Simulation summary

We ran r2SCAN+D3(BJ)-ATM on a neutral H interstitial in Y2PdGa7 (P4mm) (30-atom cell) and found that its DOS near EF (about ±0.4 eV) is 0.264 states/eV per atom. When a Bi_Sb center (4-fold site) in orthorhombic strontium palladium copper antimonide (Sr₂PdCu₄Sb₃) (C222) (1-in-9 replacement) is calculated with HSE06, the DOS near EF (about ±0.4 eV) is 0.225 states/eV per atom. We ran PBEsol on cubic Sc₄P₃N (Pm-3m) and found that its average volume per atom is 17 Å³/atom. When tetragonal Ti-V-Cr compound TiV₂Cr(110) surface (P4/mmm) (8.3 Å slab) is calculated with mBEEF, the DOS near EF (about ±0.2 eV) is 1.026 states/eV per atom. When tetragonal Sc-Rh-Pd compound Sc₅RhPd₄ (P4/mmm) is calculated with HSE06, the calculated band gap Eg is 0.0 eV. We ran r2SCAN+rVV10 on a neutral Pt_Fe center in tetragonal Fe-Pt-Pd compound Fe₄Pt₃Pd (P4/mmm) (supercell size: 32 atoms) and found that its DOS near EF (about ±0.4 eV) is 0.609 states/eV per atom, its spin polarization near EF is -53.63 %, its total spin magnetic moment of the cell is 54.44 Bohr magnetons and its maximum atom-resolved spin moment is 3.355 Bohr magnetons. We ran vdW-DF-cx on an In_Al center in tetragonal Pt₃Al (P4/mbm) (1-in-8 replacement) (remark: doubtful: it includes the strain energy of another functional's geometry) and found that its substitution energy is 1.7 eV. We ran TM on monoclinic GeSiC₃ (Cm) and found that its DOS near EF (about ±0.4 eV) is 0.091 states/eV per atom. We ran HSE06 on monoclinic cadmium magnesium zinc sulfide (Cd₆MgZnS₈) (Pm) (remark: doubtful: it includes the strain energy of another functional's geometry) and found that its ΔH_mix relative to Cd₃ZnS₄ (R3m) and Cd₃MgS₄ (R3m) is 0.070 meV per atom. When cubic zinc lead selenide (Zn₃PbSe₄) (Pm-3m) is calculated with HSE06, the bulk modulus K is 66 GPa. When the (010) surface plane of monoclinic francium thallium iodide (Fr₂Tl₃I₅) (C2/m) (10.1 Å slab) is calculated with r2SCAN, the surface formation energy is 0.1 J/m^2. When a Lu_Ba center in NiAs-type barium monoxide (P6₃/mmc) (1-in-18 replacement) is calculated with HSE06+SOC, the maximum atom-resolved spin moment is 0.026 Bohr magnetons.